* ZrTi3O8 [Pm], +2.4% uniaxial strain along [010]: PBEsol harmonic average of the effective mass of holes over crystal directions 1.527 m0, elastic strain energy 5.905 meV/atom, tension-positive uniaxial stress 6.477 GPa
* CdI2-type SiS2 [#164], +2.25% shear, axes [0001] and [11-20]: HSE06+D3 (remark: doubtful) harmonic average of the effective mass of holes over crystal directions 0.468 m0
* Ni2BrCl3 [#1], P1 ordered phase, 36% dissimilar pairs: MS1 harmonic average of the effective mass of holes over crystal directions 4.068 m0
* Tl2MnSiS4 [#121], at the lattice parameters of Tl2MnSiSe4: HSE06 (remark: doubtful) harmonic average of the effective mass of holes over crystal directions 1.210 m0
* CuGaSi2O6 [R3], at 10 GPa: GLLB-SC (remark: doubtful) harmonic average of the effective mass of holes over crystal directions 4.346 m0
* C20H10N2 [#2], at 3 GPa: TASK harmonic average of the effective mass of holes over crystal directions 2.157 m0
* Hg2SiS4 [#121]: r2SCAN harmonic average of the effective mass of holes over crystal directions 0.738 m0, GH 14.09 GPa, modulus of elasticity (Hill average) 37.48 GPa, C11 46.24 GPa, C12 26.69 GPa
* CI2Se4 [#33], at 2 GPa: r2SCAN+rVV10 harmonic average of the effective mass of holes over crystal directions 1.585 m0
* InB2N3 [#176], at 1 GPa: LDA harmonic average of the effective mass of holes over crystal directions 1.582 m0
* BaCaPH [#186]: HLE17 (remark: doubtful) harmonic average of the effective mass of holes over crystal directions 2.413 m0
* SiGeSb2Se6 [R-3], R-3 order with 100% unlike pairs: r2SCAN+D3(BJ) harmonic average of the effective mass of holes over crystal directions 0.507 m0, ΔE relative to the R3 configuration 0.079 meV/atom
* SrPtH4 [#71]: PBEsol harmonic average of the effective mass of holes over crystal directions 0.422 m0, GH 20.06 GPa, modulus of elasticity (Hill average) 52.18 GPa, Hill-averaged Poisson ratio 0.301, speed of sound (longitudinal, polycrystalline) 3.235 km s⁻¹